Calculated properties

PBEsol+D3 predicts that ordered Ba0.25Ca0.75O in Pm-3m has an E_form of -2.97 eV atom⁻¹. DFT (PBEsol) gives CaSnS2 in Fd-3m an electron effective mass of 0.32 m_0. PET-OMat-S (machine-learned potential) gives MgHg2Be2S5 in I-4m2 a B_0 of 64 GPa. DFT (r2SCAN) gives Rb2PdPtO4 in Amm2 (-1.2% biaxial strain in the (100) plane) a longest O–X distance (X = first-shell neighbor) of 1.971 Å and an out-of-plane strain ε_⊥ for the (100) orientation of 0.311 %. DFT (r2SCAN) predicts that Hf2SnO in Fdd2 (at a pressure of 4 GPa) has an a-axis length of 5.656 Å, a lattice constant b of 9.529 Å, a cell length c of 10.50 Å, a mass density of 11.54 g/cm3, an average nearest-neighbor distance of 2.319 Å and a shortest Sn–neighbor distance in the first coordination shell of 3.050 Å. MS-PBEl gives La2Pd4Sn3Si in P-4m2 a V/N of 21.5 A^3/atom. MACE-MPA-0 (machine-learned potential) gives Na2YAsO4 in P2/m a B_0 of 87 GPa. PBEsol+DMFT gives Fe3In4 in C2/m (at a pressure of 16 GPa) a highest long-lived on-site d-electron moment in the paramagnetic (PM) phase of 1.246 μB, a largest instantaneous d-shell magnetic moment of 2.051 μB and a quasiparticle mass enhancement of 2.901.